| Compound | Space group | System | Functional | Average binding energy per Li atom [eV] | Average voltage for full Li extraction [V] | Relative volume increase over the lattice with all lithium extracted [%] | E$_{hull}$ of the fully Li-depleted phase (that phase excluded from the hull) [meV atom⁻¹] | V$_{avg}$ for complete Li removal [V] |
|---|---|---|---|---|---|---|---|---|
| LiCoP$_3$O$_9$ | P1 | element: Li | r2SCAN+U | 5.78 | 5.78 | 1.9 | 70 | 5.78 |